Calculated properties

Ni6Al2B (Fm-3m) by DFT-r2SCAN => stiffness coefficient c11 292 GPa, stiffness coefficient c12 161 GPa, stiffness coefficient c44 65.9 GPa